First-principles data

With DFT-r2SCAN, we obtain for a neutral P vacancy (site 5 of 6) in Ga5AlP6 [P3m1] (36-atom cell) a computed widest gap near the Fermi level of 0.877 eV and a computed gap between filled and empty levels of 0.000 eV.